{"formula": "silicon", "sg": "Fd-3m", "case": "substitutional N on the Si site at the (111) intrinsic stacking fault, q = 0, including its carrier, as in heavily doped material", "xc": "r2SCAN meta-GGA", "remark": "not checked against measurements", "segregation energy at the site closest to the fault plane (negative = bound) [eV]": -0.059}